Computed values

crystal	space group	system	functional	remark	result
Al₇P₆As	#160	neutral missing P atom (site 5 of 6), 56-atom cell	TASK	doubtful	net spin moment of the cell 1 μB
Cd₅MgS₄Te₂	#156	substitutional Sb impurity at the Te site (next to 4 Cd), 1 in 8	TPSSh	doubtful	net spin moment of the cell 0.000 μB; largest spin moment on one atom 0.000 μB
Ta₂ScLuO₈	#3	substitutional Zr impurity at the Ta site (site 2 of 2), 1 in 4	r²SCAN	-	net spin moment of the cell 1 μB; largest spin moment on one atom 0.136 μB
ordered Sc₀.₅In₀.₂₅Al₀.₂₅N	#99	substitutional Ca impurity at the Sc site (site 2 of 2), 1 in 8	AK13	doubtful: the moment doesn't fit the electron count, so bands are partly filled on this k-mesh	net spin moment of the cell 0.750 μB; largest spin moment on one atom 0.099 μB
InSrP	#156	neutral missing P atom, 27-atom cell	r2SCAN+rVV10	doubtful	net spin moment of the cell 0.244 μB; largest spin moment on one atom 0.011 μB
L12 Pd₃Fe	-	substitutional Si impurity at the Pd site, 1 in 24	PBEsol	doubtful	net spin moment of the cell 32.91 μB
thortveitite-type indium germanate	-	substitutional Cr impurity at the In site, 1 in 6	r²SCAN	-	net spin moment of the cell 3 μB; largest spin moment on one atom 2.580 μB
RbFrSb₃	#69	substitutional Si impurity at the Sb site (site 1 of 2), 1 in 18	HSE06	doubtful	net spin moment of the cell 1 μB
GaS₂	#2	substitutional Cd impurity at the Ga site, 1 in 12	LDA	-	net spin moment of the cell 0.998 μB; largest spin moment on one atom 0.295 μB
ScRa₂SbO₆	#225	substitutional Mg impurity at the Sc site, 1 in 4	r²SCAN	doubtful	net spin moment of the cell 0.330 μB; largest spin moment on one atom 0.031 μB
LiNbO2	P63/mmc	Ir substituting for Li, 5.56% Ir	BLYP	-	net spin moment of the cell 2 μB; largest spin moment on one atom 1.375 μB
Mg2InVO6	R3	neutral V-on-In antisite, 40-atom cell	PBEsol+U	-	net spin moment of the cell 2 μB; largest spin moment on one atom 0.671 μB
two-layer pseudowollastonite (calcium metasilicate)	-	substitutional In impurity at the Si site (site 1 of 2), 1 in 6	r2SCAN+D4	-	net spin moment of the cell 1 μB; largest spin moment on one atom 0.244 μB
monoclinic gallium oxide	-	substitutional Ta impurity at the Ga site (4-fold site), 1 in 16	r²SCAN	doubtful: the moment doesn't fit the electron count, so bands are partly filled on this k-mesh	net spin moment of the cell 0.889 μB; largest spin moment on one atom 0.379 μB
YAgTe2O8	I-4	Nb substituting for Te (site 1 of 2), 1 in 8	DD-r2SCANH	-	net spin moment of the cell 1 μB
AlBaSiF	#129	neutral missing Si atom, 32-atom cell	r²SCAN	doubtful: the moment doesn't fit the electron count, so bands are partly filled on this k-mesh	net spin moment of the cell 0.889 μB; largest spin moment on one atom 0.055 μB
Ni2In3	P-3m1	V substituting for Ni, 1 in 12	r2SCAN+rVV10	doubtful	net spin moment of the cell 2.936 μB
MgInF5	C2/c	Pb substituting for In, 1 in 4	rVV10	-	net spin moment of the cell 1 μB; largest spin moment on one atom 0.337 μB
CsH₄AlO₂F₄	#15	neutral missing F atom (site 1 of 2), 24-atom cell	r2SCAN+D3(BJ)-ATM	-	net spin moment of the cell 1 μB; largest spin moment on one atom 0.046 μB
zinc-blende AlAs	F-43m	Cu substituting for Al, 1 in 16	r2SCANh	doubtful	net spin moment of the cell 0.249 μB; largest spin moment on one atom 0.041 μB
ordered In₀.₂Ga₀.₈N	#8	neutral missing Ga atom (site 1 of 4), 30-atom cell	PBEsol+SOC	-	net spin moment of the cell 3 μB; largest spin moment on one atom 0.462 μB; largest orbital moment on one atom, in size 0.000 μB
orthorhombic lanthanum indate	#62	substitutional As impurity at the O site (3-fold site), 1 in 24	r2SCAN+D3(BJ)-ATM	-	net spin moment of the cell 1 μB; largest spin moment on one atom 0.414 μB
orthorhombic barium disilicide	#62	substitutional Na impurity at the Si site (site 2 of 3), 1 in 16	TASK	-	net spin moment of the cell 1 μB; largest spin moment on one atom 0.132 μB
CuC2N3	Cmcm	Ru substituting for Cu, 1 in 6	SCAN+rVV10	-	net spin moment of the cell 3 μB; largest spin moment on one atom 2.361 μB
Mg₄RbSb₃	#123	neutral missing Sb atom (4-fold site), 32-atom cell	PBEsol+D3(BJ)	doubtful	net spin moment of the cell 0.959 μB
RuTiSr₂O₆	#225	substitutional Al impurity at the Ru site, 1 in 4	HSE06	-	net spin moment of the cell 7 μB; largest spin moment on one atom 1.679 μB
H₂CuFe₂As₂O₁₀	#2	neutral missing O atom (next to 1 H), 34-atom cell	r2SCAN+rVV10	not the ground state; doubtful: the cells may be in different spin or electronic states, so their differences needn't come from the stated change	net spin moment of the cell 20 μB
monoclinic GaTe	C2/m	Hg substituting for Ga (site 1 of 3), 1 in 18	r2SCAN+D3(BJ)	doubtful	net spin moment of the cell 0.251 μB; largest spin moment on one atom 0.031 μB
ordered Cs₀.₄Li₀.₆I	#12	substitutional Te impurity at the I site (3-fold site), 10% Te	vdW-DF-cx	-	net spin moment of the cell 1 μB; largest spin moment on one atom 0.785 μB
Cd₄Mg₄S₂AsTe₅	#5	far pair	r2SCAN+D3(BJ)-ATM	-	net spin moment of the cell 1.987 μB; largest spin moment on one atom 0.434 μB
ordered W₀.₅Mo₀.₅Se₁.₅Te₀.₅	#187	neutral Te on the W site, 48-atom cell	LDA	doubtful	net spin moment of the cell 0.260 μB; largest spin moment on one atom 0.071 μB
α′-gallium(III) sulfide	#9	substitutional Hf impurity at the Ga site (site 2 of 2), 1 in 12	r2SCAN+D3(BJ)-ATM	-	net spin moment of the cell 1 μB; largest spin moment on one atom 0.285 μB